{"compound": "TaSiC2", "space_group": "P3m1", "system": "substitutional P impurity at the C site (next to 4 Ta), 1/16 substitution", "method": "PBEsol", "substitution energy [eV]": 0.33}
{"compound": "BC8 Si", "system": "neutral N interstitial, 32-atom supercell, referenced to the pure elements", "method": "r2SCAN", "remark": "doubtful", "formation energy [eV]": -0.01}